DFT results

With RPBE//rev-vdW-DF2, we obtain for CH₃CHCHC(CH₃)O on the Co/Si-terminated (100) surface of CoSi (remark: the same calculation in rev-vdW-DF2 missed its lab check) an adsorption energy (negative values indicate binding) of -0.68 eV and an E_f [CH₄(g)/H₂O(g)/H₂(g) reference] of 5.28 eV.